formula, space group, case, method, remark, result
amorphous oxide of Ga and Zn in the atomic ratio 1:5, -, "O atom (bonded to 3 Zn; to 4 Zn without the defect; 4.00 Å from the defect) at an O vacancy (charge 0; the missing O was bonded to 4 Zn; nearest metals Zn at 1.5 Å, Zn at 1.6 Å, Zn at 2.3 Å, Zn at 2.4 Å and Zn at 3.6 Å)", HSE06 on r²SCAN geometries, "such values missed their lab check; a learned potential made the glass; the sign means little, as η is near 1", quadrupole coupling C_Q of ¹⁷O 2.77 MHz
SiH4 on aminated m-HfO2(001) with 3.8 nm⁻² of bridging NH2 and 3.8 nm⁻² of bridging OH, -, "coverage 0.95 per nm², intact", r²SCAN+rVV10, "not checked against measurements; the surface is metastable, as it has a lower form", adsorption energy (negative if bound) -0.34 eV
gas-phase reaction Fe(CO)4(CNMe) → Fe(CO)4 + CNMe, -, CNMe: methyl isocyanide, PBE0-D3(BJ), -, Fe-C distance to the leaving ligand in the reactant 1.844 Å; total Wiberg-Mayer bond order to the leaving ligand 0.64; relaxed force constant of the bond that breaks 255 N/m; Bader charge on the leaving ligand in the reactant 0.04 e; electronic dissociation energy to unrelaxed fragments 262 kJ/mol
InGaZnO4, P2/m, "N on O's site, with its cations ordered, on the O site with 2 Ga + 2 Zn neighbours at a mean 1.99 Å, net spin 2 μB at charge +3 and 1 μB at charge +2", DD-r²SCAN, "one charge is never the lowest (negative U); the spin is unsure; an unsure charge correction; from an extrapolated curve; such barriers missed their lab check, and real ones can be far lower", classical capture barrier from the configuration-coordinate curves (electron capture at charge +3) 0.09 eV
Al, No. 225, "decohesion at a (111) layer of lanthanum atoms substituting for aluminum, 3.63 La per nm² or 1 per 4 primitive cells of the plane, neutral cell, cut between atomic planes 2.30 Å apart, with La in the crystal before cleaving", DFT-r2SCAN, the guests by themselves already part the crystal, Bader charge of La 1.00 e; shortest La-Al distance 3.092 Å; expansion normal to the sheet 1.62 Å
amorphous indium gallium zinc oxide with an atomic ratio of In:Ga:Zn = 4:1:1, -, "Ga atom (bonded to 5 O; 3.60 Å from the defect) at interstitial H (charge -1; as H on metal; nearest metals In at 1.8 Å, In at 2.1 Å, Zn at 2.2 Å, Zn at 2.8 Å and Ga at 3.0 Å)", HSE06 on r²SCAN geometries, such values missed their lab check; a learned potential made the glass; the structure isn't a minimum in HSE06; usually not the lowest form at this charge, quadrupole coupling C_Q of ⁷¹Ga -11.7 MHz
decomposition of chemisorbed or physisorbed CH2CNH to surface-bound CH2CN and H on Ni/Si-terminated NiSi(111), -, -, harmonic transition-state theory on rev-vdW-DF2, this method missed its lab check on barriers; the surface itself rearranges, "log10 of the forward rate constant in s⁻¹ (200 °C) 0.1; log10 of the forward rate constant in s⁻¹ (300 °C) 2.4; log10 of the forward rate constant in s⁻¹ (400 °C) 4.0; log10 of the backward rate constant in s⁻¹ (300 °C, per site at unit coverages) -0.9; log10 of the reaction probability per collision from the gas (300 °C) 0.0"
defect complex V_O + 2 H near the heterointerface of a monoclinic HfO2(001) film on amorphous SiO2, -, 1.5 Å into the monoclinic HfO2 from interface 1, DFT-HSE06, one site in one model; this method missed its lab check, isotropic Hf-177 hyperfine coupling of the atom with the most spin (charge state -1) -74.4 MHz
Ba-substituted perovskite SrTiO3 (4 Ba on Sr sites per 8 formula units), -, "one quasi-random cell, (001) film clamped to the lattice of SrVO3, space group P42mc", HSE06 on r²SCAN+rVV10 geometries, not checked against measurements; for one orientation of the dopants, calculated band gap 3.5 eV
the gas-phase dissociative electron attachment e⁻ + SnH3(SH) → SnH3 + SH⁻, -, -, PBE0-D3(BJ)//ωB97X-D3(BJ), not checked against measurements, thermochemical threshold energy at 0 K 0.88 eV
wurtzite Al0.67Sc0.33N with Mg on 4.17% of the cation sites and O on 4.17% of the anion sites, -, "stress-free, one quasi-random Al30Sc16Mg2N46O2 cell", HSE06 on r²SCAN+rVV10 geometries, this method missed its lab check, calculated band gap (counting any defect levels) 4.4 eV
Cu substituting for Al at the coincidence interface of Al-terminated θ-CuAl2(001) with O-terminated α-quartz SiO2(0001), -, "substituting for Al 3.1 Å from the interface plane, one antisite atom per 1.08 nm², matched at 3:5 surface cells, rotated by 15°, SiO2 strained by 3.5% and -0.4%", DFT-r2SCAN, "not checked against measurements; an idealized interface, with no sites tried inside the SiO2; the partner has distorted; a lower structure may exist; the antisite atom relaxes over 1 Å off that site", segregation energy from a substitutional site in bulk CuAl2 (negative if bound) -0.16 eV
an interstitial O2 molecule in amorphous In-Ga-Zn oxide (In:Ga:Zn = 5:1:3), -, "at a site beside a void where it rests at charge 0 as a triplet O2 molecule, with O bonded to no metal, and O bonded to In at 2.59 Å", DFT-HSE06, "a learned potential made the glass; not checked against measurements, and a related check on crystals missed; one site in one model", transition level below conduction band (0/-2) 0.12 eV; transition level below conduction band (0/-1) 0.41 eV; transition level below conduction band (-1/-2) -0.17 eV
"Ag(100) surface carrying 6.0 adsorbed chlorine atoms per nm², with no termination before adsorption", -, 1.33 nm² cell, r²SCAN+rVV10, this method missed its lab check on level shifts, work function 5.98 eV; change in work function from the unmodified surface 1.71 eV
α-quartz SiO2, -, "Cr atom occupying a Si lattice site, charge -1, spin 3/2, about C2 symmetry, nucleus: O with 2 Si at 1.60 to 1.63 Å, 3.62 Å from the atom with the most spin, mean of 2 alike", r²SCAN on HSE06 geometries, in a test radical the isotropic part was over 25% off the all-electron value, isotropic ¹⁷O hyperfine coupling a -0.91 MHz; axial ¹⁷O hyperfine coupling b (A∥ = a + 2b) -0.23 MHz
Cl⁻ production by DEA to gas-phase CCl3I with CCl2I as the neutral fragment, -, -, ωB97M-V//ωB97X-D3(BJ), not checked against measurements, thermochemical threshold energy at 0 K -0.69 eV
the reaction CNHC* → CNC* + H* on Ni(111), -, -, r²SCAN+rVV10//rev-vdW-DF2, not checked against measurements, reaction energy (each species adsorbed separately) -0.21 eV
N-doped 2H-MoSe2 (P63/mmc) with 1.56% of Se sites substituted (5.0×10²⁰ cm⁻³), -, "bulk layered crystal, periodic array of neutral dopants, at the undoped r2SCAN+rVV10 lattice, no spin-orbit coupling", r²SCAN on r²SCAN+rVV10 geometries, not checked against measurements; its carriers are neither clearly free nor bound, energy of the conduction valley at 0.25 of the way from K to H relative to the band edge (undoped host) 0.179 eV; change on doping in the energy of the conduction valley at 0.25 of the way from K to H relative to the band edge -0.084 eV; depth of the valence valley at K below the valence band edge (undoped host) 0.322 eV
amorphous oxide of In and Ga in the atomic ratio 1:5, -, "Ga atom (neighbours O at 1.91, 1.92, 1.95, 2.02 and 2.06 Å; nearest metal Ga at 2.96 Å; 5.12 Å from the defect) at an O vacancy (charge +1; the missing O was bonded to 4 Ga; nearest metals Ga at 1.9 Å, Ga at 2.2 Å, Ga at 2.3 Å, Ga at 2.4 Å and Ga at 3.5 Å)", LAK on r²SCAN geometries, a learned potential made the glass; it may ionize in a larger cell; this form is never the stable one in HSE06, net s spin on the atom (in its PAW sphere) 0.006 electrons; net p spin on the atom (in its PAW sphere) 0.003 electrons; net d spin on the atom (in its PAW sphere) 0.001 electrons
Si(100)-2×1 saturated with one OH and one H per dimer (OH groups aligned on one side of the row), -, "band of the bend of SiH bonded to three Si (8 modes per cell), 1.2 nm² cell", rev-vdW-DF2, not checked against measurements, "infrared intensity (per cell, field normal to the surface) 3.8 km/mol"
gas-phase dissociative ionization e⁻ + Zr(vinyl)Cl3 → ZrCl3⁺ + C2H3 + 2 e⁻, -, -, B2GP-PLYP-D3(BJ)//ωB97X-D3(BJ), not checked against measurements, thermochemical threshold energy at 0 K 11.29 eV
anatase-phase TiO2 in which silicon replaces 1 of the titanium atoms in 8 formula units, -, "(001) film at -2% biaxial strain, space group P-42m, the ideal anatase cell's axes a ≤ b", r²SCAN+rVV10, not checked against measurements; its symmetry isn't settled, lattice constant a 3.657 Å; lattice constant b 3.657 Å; lattice constant c 9.725 Å; volume per formula unit 32.51 Å³
the gas-phase reaction AlH2(CH3CH(CH3)O) → AlH(CH3CH(CH3)O) + H, -, -, r²SCAN-D4//PBE0-D3(BJ), not checked against measurements, reaction enthalpy at 298 K 335.9 kJ/mol
"bond-breaking step BH3* → BH2* + H* on oxygen-precovered molybdenum (110), 10.7 O nm⁻²", -, 1.12 nm² cell, harmonic transition-state theory on optB88-vdW//rev-vdW-DF2, "the same calculation in rev-vdW-DF2 missed its lab check on clean surfaces' barriers; the layer has a lower arrangement that the search missed; the barrier may be far too high, as the path may not begin at the reactant's lowest pose; the layer rearranges into a higher form than its reference, and a lower one may exist; the barrier may be too low, as DFT didn't follow the whole path; any barrier to entering the layer is left out", "log10 of the reaction probability per collision from the gas (300 °C, if the layer doesn't block it) 0.0"